First-principles data

Calculations on LaYSeS (R3m) with r2SCAN meta-GGA yield a real relative permittivity (n² − k²) at 633 nm of -4.0 and an ε_2 at 633 nm of 3.4.

With r2SCAN meta-GGA, we obtain for Ag3Ga (Imm2) a real relative permittivity (n² − k²) at 633 nm of -19 and an ε_2 at 633 nm of 17.

Calculations on NbPd2Pt4 (C2/m) with r2SCAN meta-GGA yield a real relative permittivity (n² − k²) at 633 nm of -2.3 and an ε_2 at 633 nm of 34.

Calculations on Ca2Cu3Ga5 (Ibam) with r2SCAN meta-GGA yield a real relative permittivity (n² − k²) at 633 nm of -9.8 and an ε_2 at 633 nm of 18.

Calculations on Ca3Ni4Ge4 (Immm) with r2SCAN meta-GGA yield a real relative permittivity (n² − k²) at 633 nm of -5.1 and an ε_2 at 633 nm of 10.

With r2SCAN meta-GGA, we obtain for La6PtAg5 (Cmmm) a real relative permittivity (n² − k²) at 633 nm of -1.7 and an ε_2 at 633 nm of 13.

Calculations on LaScZn10 (Pmmm) with r2SCAN meta-GGA yield a real relative permittivity (n² − k²) at 633 nm of 0.10 and an ε_2 at 633 nm of 26.

With r²SCAN+rVV10, we obtain for CaY6Se8 (Fm-3m) a real relative permittivity (n² − k²) at 633 nm of 0.03 and an ε_2 at 633 nm of 1.4.

Calculations on Zr3Pd2PtAl3 (P-62m) with r2SCAN meta-GGA yield a real relative permittivity (n² − k²) at 633 nm of 0.51 and an ε_2 at 633 nm of 26.

Calculations on Ta2Ga (I4/mcm) with r2SCAN meta-GGA yield a real relative permittivity (n² − k²) at 633 nm of 8.1 and an ε_2 at 633 nm of 24.

With r2SCAN meta-GGA, we obtain for NbMn4Al (F-43m) a real relative permittivity (n² − k²) at 633 nm of -4.1 and an ε_2 at 633 nm of 33.

Calculations on Ta4CuP (P4/mcc) with r2SCAN meta-GGA yield a real relative permittivity (n² − k²) at 633 nm of 8.4 and an ε_2 at 633 nm of 27.

Calculations on ZrOsGe (P-62m) with r2SCAN meta-GGA yield a real relative permittivity (n² − k²) at 633 nm of 14 and an ε_2 at 633 nm of 17.

With r2SCAN meta-GGA, we obtain for MgCo2IrC (P4/mmm) a real relative permittivity (n² − k²) at 633 nm of -1.7 and an ε_2 at 633 nm of 25.

Calculations on SrPdCuP2 (I-4m2) with r2SCAN meta-GGA yield a real relative permittivity (n² − k²) at 633 nm of -0.20 and an ε_2 at 633 nm of 16.

With r2SCAN meta-GGA, we obtain for BaPd2Zn3 (Cmcm) a real relative permittivity (n² − k²) at 633 nm of -7.7 and an ε_2 at 633 nm of 16.

Calculations on YNi3Be2 (P6/mmm) with r2SCAN meta-GGA yield a real relative permittivity (n² − k²) at 633 nm of -14 and an ε_2 at 633 nm of 14.

With r2SCAN meta-GGA, we obtain for Mg3WPd12 (P4/mmm) a real relative permittivity (n² − k²) at 633 nm of -8.8 and an ε_2 at 633 nm of 24.

Calculations on Sc6NiRu5 (Immm) with r2SCAN meta-GGA yield a real relative permittivity (n² − k²) at 633 nm of 2.3 and an ε_2 at 633 nm of 10.

Calculations on Y2Pt4CuAs3 (P-4m2) with r2SCAN meta-GGA yield a real relative permittivity (n² − k²) at 633 nm of 2.8 and an ε_2 at 633 nm of 16.

With r2SCAN meta-GGA, we obtain for Sr2Ag2Sn3 (C2/m) a real relative permittivity (n² − k²) at 633 nm of -5.8 and an ε_2 at 633 nm of 17.

Calculations on Sr2ZnGa4Al3 (P-4m2) with r2SCAN meta-GGA yield a real relative permittivity (n² − k²) at 633 nm of 8.1 and an ε_2 at 633 nm of 26.

With r2SCAN meta-GGA, we obtain for Zr5Ga2Bi (I4/mcm) a real relative permittivity (n² − k²) at 633 nm of 2.9 and an ε_2 at 633 nm of 15.

Calculations on Y8SiAs4S3 (R-3m) with r2SCAN meta-GGA yield a real relative permittivity (n² − k²) at 633 nm of 5.3 and an ε_2 at 633 nm of 6.5.